{"formula": "face-centered cubic Pd", "case": "+1.5% biaxial strain in the (001) plane", "xc": "GFN1-xTB (tight binding)", "energy relative to the unstrained structure [meV per atom]": -0.301, "direction-averaged in-plane stress σip (positive for tension) [GPa]": 0.399}
{"formula": "rhombohedral KNbO₃", "case": "-2.25% biaxial strain in the (0001) plane", "xc": "PBEsol", "energy relative to the unstrained structure [meV per atom]": 13.09, "direction-averaged in-plane stress σip (positive for tension) [GPa]": -7.221}
{"formula": "zinc-blende AlP", "case": "-1.2% biaxial strain in the (001) plane", "xc": "PET-MAD-S 1.6 (machine-learned potential)", "energy relative to the unstrained structure [meV per atom]": 2.365, "direction-averaged in-plane stress σip (positive for tension) [GPa]": -1.571}
{"formula": "cubic Ca₃PCl₃", "case": "+3% biaxial strain in the (001) plane", "xc": "PBEsol", "energy relative to the unstrained structure [meV per atom]": 13.86, "direction-averaged in-plane stress σip (positive for tension) [GPa]": 2.825}
{"formula": "ScAlN2", "sg": "P4/nmm", "case": "+2.4% biaxial strain in the (001) plane, other dimensions held", "xc": "PBEsol", "energy relative to the unstrained structure [meV per atom]": 16.24, "direction-averaged in-plane stress σip (positive for tension) [GPa]": 10.51}
{"formula": "B₂AsSb", "sg": "#115", "case": "-1.5% biaxial strain in the (001) plane", "xc": "PET-OMAD-S+D3(BJ) (machine-learned potential)", "energy relative to the unstrained structure [meV per atom]": 4.981, "direction-averaged in-plane stress σip (positive for tension) [GPa]": -3.566}
{"formula": "CaCd₂P₂", "sg": "#164", "case": "+2.4% biaxial strain in the (0001) plane, other dimensions held", "xc": "PET-OMAD-S (machine-learned potential)", "energy relative to the unstrained structure [meV per atom]": 11.98, "direction-averaged in-plane stress σip (positive for tension) [GPa]": 3.505}
{"formula": "GeC", "sg": "#166", "case": "+2.4% biaxial strain in the (0001) plane, other dimensions held", "xc": "PBE+D3(BJ)", "energy relative to the unstrained structure [meV per atom]": 18.23, "direction-averaged in-plane stress σip (positive for tension) [GPa]": 9.225}